First-principles data

When the (110) surface of TaPt (space group P4/mmm) (17.8 Å film) is calculated with WC, the density of states within about 0.2 eV of the Fermi energy is 0.707 states/eV per atom.